Simulation summary

reaction SiBr3N(CH3)2* → N(CH3)2* + SiBr3* on Mo/Si-terminated tetragonal MoSi2(110) | optB88-vdW//rev-vdW-DF2 (remark: the same calculation in rev-vdW-DF2 missed its lab check; an adsorbate has partly split; only an estimate, as no saddle converged) | activation energy from the adsorbed reactant 1.01 eV
α-Al2O3 (R-3c), interstitial W, net spin 2 μB at charge +2 and 1 μB at charge +1 | HISS | ΔQ (+2/+1) 1.02 amu^½ Å | maximum displacement of any atom between the q = +2 and q = +1 geometries 0.07 Å
amorphous ZrSiO4, reaction Si-O + H2 → Si-H + H-O of one molecule with one Si-O bond, at one 1.64 Å bond picked as typical, with the attacked Si bonded to 4 O, and the leaving O to 2 Si at an angle of 120° to the bond, with the molecule beside it, before it reacts | r2SCAN+rVV10 (remark: a learned potential made the glass) | partial charge of the attacked silicon from Bader analysis 3.25 e | QTAIM charge of the leaving O atom -1.62 e | Bader charge of the molecule's attacking hydrogen 0.04 e | net Bader charge on the transferring H -0.04 e
the reaction Ni(iPr-amd)* → Ni(CH3CH(CH2)NC(CH3)NCH(CH3)CH3)* + H* on Ni/Si-terminated NiSi(010) (axes b < a < c), iPr-amd: N,N'-diisopropylacetamidinate | rev-vdW-DF2 (remark: this method puts whole depositions too far uphill) | ΔE of reaction with adsorbates at infinite separation -0.55 eV
dissociation of adsorbed CH4 into CH3* and H* on the Al/Co-terminated (110) surface of CoAl at a CH3 precoverage of 7.7 nm⁻², lateral cell area: 0.91 nm² | optB88-vdW//rev-vdW-DF2 (remark: not checked against measurements; the program warned about an electronic state) | ΔE of reaction with adsorbates at infinite separation 0.90 eV
amorphous In-Ga-Zn-O (In:Ga:Zn = 1:4:1), Ga atom (bonded to 5 O; 2.99 Å from the defect) at an O vacancy holding one H (charge -1; as H on metal; the missing O was bonded to 3 Ga and 1 Zn; nearest metals Ga at 1.5 Å, Ga at 1.8 Å, Zn at 2.2 Å, Ga at 2.4 Å and Zn at 3.4 Å) | r2SCAN (remark: not checked against measurements; a learned potential made the glass; it may ionize in a larger cell; metals trap two of the electrons, and in HSE06 such forms are almost never as stable as charge +1; without the cell's charged background, about 0.2 eV higher per unit of positive charge; with the core hole its sign may differ) | Ga 1s BE shift (initial state only) vs. mean Ga BE of the defect-free film -0.12 eV | Ga 1s BE shift (initial state only, same atom, defective minus pristine) -0.14 eV
TiSi2 (Cmcm), K replacing Si (KSi), most stable of the symmetry-inequivalent sites | optB86b-vdW on r2SCAN geometries (remark: not checked against measurements) | K impurity formation energy, referenced to bulk K and bulk Si 5.06 eV
beta-Ga2O3 (C2/m), Ca on Ga's site, on the Ga site with 6 O neighbours at a mean 2.00 Å, net spin 2 μB at charge +1 and 1 μB at charge 0, in a metastable form at charge 0 | HISS (remark: the host also self-traps holes; such values missed their lab check) | vertical absorption energy for exciting a valence band electron to the defect at charge +1 2.56 eV
Si(111), with one OH on each top Si atom, surface O atom (bonded to 2 H and Si; donating an H bond to Br, donating an H bond to O; 0.1 Å below the adsorbate-free surface's top heavy atom) beside reacted HBr (split into Br (with no bond to the surface) and H (on O)), coverage 0.87 per nm² | PBEsol ΔSCF on r2SCAN+rVV10 geometries (remark: its lab check passed, but had no case like this; an idealized termination; other products may be lower) | O 1s core-level binding energy (CLBE, from the surface's pre-adsorption vacuum level, aligned to one measured peak) 538.09 eV
gaseous Rh(C2H4)2, name: bis(ethylene)rhodium | binary-encounter-Bethe (BEB) theory on G0W0 levels//ωB97X-D3(BJ) (remark: not checked against measurements) | rate coefficient for ionization by electron impact (Maxwell–Boltzmann distribution, k_BT_e = 2 eV) 1.7e-15 m³/s | rate coefficient for ionization by electron impact (Maxwell–Boltzmann distribution, k_BT_e = 3 eV) 9e-15 m³/s | rate coefficient for ionization by electron impact (Maxwell–Boltzmann distribution, k_BT_e = 5 eV) 4.2e-14 m³/s | rate coefficient for ionization by electron impact (Maxwell–Boltzmann distribution, k_BT_e = 10 eV) 1.7e-13 m³/s
Al2O3/Al0.25Ga0.75N(0001) interface, O atom (bonded to 3 Al at 1.71 to 1.86 Å; 5.0 Å from the defect's centre; 5.1 Å into the amorphous Al2O3 from the interface at the Ga face (0001) of Al0.25Ga0.75N) at an O vacancy (charge 0; 3.6 Å into the amorphous Al2O3 from the interface at the Ga face (0001) of Al0.25Ga0.75N) in a stack | r2SCAN ΔSCF on HSE06 geometries (remark: atoms' shifts narrowly missed their lab check; one small model of the interface; the glass has partly ordered) | O 1s CLS vs. the same atom with the defect absent -0.02 eV
reaction Si3H8* + F* → SiH3SiH2SiH2* + HF* on Si-terminated TaSi2(10-12) precovered with 15.7 F per nm², lateral cell area: 1.53 nm² | optB88-vdW//rev-vdW-DF2 (remark: not checked against measurements; the surface itself rearranges; the layer rearranges into a lower form than its reference; an adsorbed state may be short-lived; it may split as it lands; the layer rearranges into a higher form than its reference, and a lower one may exist; the layer has a lower arrangement that the search missed; the search may have missed a lower arrangement of the layer; may include a further rebuilding of the surface) | ΔE of reaction with adsorbates at infinite separation 1.70 eV